First-principles data

1. hexagonal In2CuPtTi2 (P-6m2, No. 187): MACE-MPA-0 (machine-learned potential) shear modulus (VRH average) 36.09 GPa, E_VRH 97.72 GPa, stiffness matrix element C11 203.1 GPa, stiffness matrix element C12 126.7 GPa, stiffness matrix element C13 58.34 GPa, stiffness matrix element C33 148.9 GPa
2. orthorhombic Sc4CS2 (Cmmm, No. 65): SevenNet-l3i5 (machine-learned potential) enthalpy of formation -1.29 eV per atom